DFT results

Calculations on CsCaI<sub>3</sub> [P6<sub>3</sub>/mmc, hexagonal] (carriers: both) with a calculation of masses (PBEsol's bands fitted to HSE06's, with spin-orbit coupling) yield a least vertical distance from the electrons' band to the next, near its edge, in HSE06 of 0.50 eV, a mean hole mass in HSE06 of 0.85 mₑ, a hole mass in HSE06, in the lightest direction of 0.59 mₑ, a hole mass in HSE06, in the heaviest direction of 5.60 mₑ, a density-of-states mass of the holes in HSE06 of 1.48 mₑ and an assured density-of-states mass of the holes in HSE06 of 1.48 mₑ.

With a calculation of masses (PBEsol's bands fitted to HSE06's, with spin-orbit coupling), we obtain for PbZnGeSe<sub>4</sub> [I222, orthorhombic] (carriers: electrons) a least vertical distance from the electrons' band to the next, near its edge, in HSE06 of 0.70 eV and a least vertical distance from the electrons' band to the next, near its edge, in HSE06, up to 5 eV of 0.7 eV.